Computed values

r2SCAN+rVV10 predicts that substitutional Al on an Si site at the coincidence interface between Pnma NiSi(010) and bilayer graphene (substituting for Si 1.6 Å from the interface plane, one solute atom per 1.13 nm², matched at 4:21 surface cells, rotated by 12.6°, graphene strained by 2.4% and 1%) (remark: not checked against measurements; an idealized interface, with no sites tried inside the graphene) has a solute binding energy relative to a substitutional site in bulk NiSi, negative if bound of -0.36 eV. RPBE gives Ru replacing Ni at the (111) twin boundary in NiSi with the MnP structure (one solute atom per 1.14 nm²) (remark: not checked against measurements) a minimum segregation energy over all sites, relative to a substitutional site in bulk NiSi (negative if bound) of -0.24 eV. RPBE predicts that B substituted for Si at the Ta-terminated WC-type TaN(0001) // Pnma NiSi(010) coincidence interface (one solute atom per 1.42 nm², matched at 5:19 surface cells, rotated by 7.4°, TaN strained by 3.5% and -3%) (remark: not checked against measurements; an idealized interface, with no sites tried inside the TaN; the solute relaxes over 1 Å off that site) has a minimum segregation energy over all sites, relative to a substitutional site in bulk NiSi (negative if bound) of -0.79 eV.